Compound  Space group  System  Method  Remark  Result
B2 RuV  -  at 12 GPa  vdW-DF-cx  -  average DOS within approximately ±0.2 eV of the Fermi level 1.536 states/eV per atom; avg. Fermi velocity v_F 3.228 10⁵ m/s
InPd6V  P4/mmm  at 10 GPa  DFT (PBEsol)  -  average DOS within approximately ±0.2 eV of the Fermi level 0.538 states/eV per atom; max. atomic spin moment m_s 0.104 μB; spin polarization P close to the Fermi level 48.05 %
NpOSe  P4/nmm  +1.6% uniaxial strain along [100]  PBEsol+SOC  doubtful  average DOS within approximately ±0.2 eV of the Fermi level 1.505 states/eV per atom
Fe4MnNiPd2  P4/mmm  -  DFT (PBEsol)  -  average DOS within approximately ±0.2 eV of the Fermi level 0.817 states/eV per atom; spin polarization P close to the Fermi level -54.02 %; max. atomic spin moment m_s 3.324 μB; magnetocrystalline anisotropy energy (positive for an easy axis) 0.073 meV/atom; K_MCA (> 0 for an easy axis) 0.936 MJ/m³; M_orb for the most magnetic atomic species 0.009 μB
CaIrO3  P6322  at 4 GPa  hybrid DFT (HSE06)  -  average DOS within approximately ±0.2 eV of the Fermi level 0.370 states/eV per atom
CdCo  P6/mmm  spins up-up-down  DFT (PBEsol)  doubtful  average DOS within approximately ±0.2 eV of the Fermi level 1.542 states/eV per atom; spin polarization P close to the Fermi level -6.24 %; E − E(parallel-spin start) 149.1 meV per Co atom
GaMgPt4Y2  P-3m1  -  OFR2  -  average DOS within approximately ±0.2 eV of the Fermi level 0.425 states/eV per atom
CoP2U  P4/nmm  -  DFT-LDA  -  average DOS within approximately ±0.2 eV of the Fermi level 1.781 states/eV per atom; spin polarization P close to the Fermi level 39.75 %; max. atomic spin moment m_s 0.922 μB
Au5Pt  P-62m  -3% uniaxial strain along [1-100], other dimensions held  SOGGA  -  average DOS within approximately ±0.2 eV of the Fermi level 0.334 states/eV per atom
Cu2GeSb2Sr  P-3m1  +2% biaxial strain in the (0001) plane, other dimensions held  hybrid DFT (HSE06)  -  average DOS within approximately ±0.2 eV of the Fermi level 0.062 states/eV per atom; E_strain 8.503 meV/atom; mean in-plane stress σ_∥ (positive = tensile) 2.814 GPa
HfIn5Rh  P4/mmm  -  WC  -  average DOS within approximately ±0.2 eV of the Fermi level 0.417 states/eV per atom
AlY  Pm-3m  -  optB88-vdW  -  average DOS within approximately ±0.2 eV of the Fermi level 0.381 states/eV per atom; avg. Fermi velocity v_F 5.543 10⁵ m/s; modulus of rigidity (Hill average) 32.46 GPa; Young's modulus (Voigt–Reuss–Hill average) 83.26 GPa; elastic constant C11 80.07 GPa; elastic constant C12 55.64 GPa
Nb7Ru  Im-3m  -  AM05  -  average DOS within approximately ±0.2 eV of the Fermi level 1.131 states/eV per atom
Au5Rh  C2/m  -  DFT (r2SCAN)  -  average DOS within approximately ±0.2 eV of the Fermi level 0.620 states/eV per atom
BNi2Pd4Ti2  I4/mmm  -  DFT-LDA  -  average DOS within approximately ±0.2 eV of the Fermi level 1.613 states/eV per atom; spin polarization P close to the Fermi level 29.67 %; max. atomic spin moment m_s 0.550 μB
Bi3Se4  R-3m  at 1 GPa  DFT-LDA  -  average DOS within approximately ±0.2 eV of the Fermi level 0.395 states/eV per atom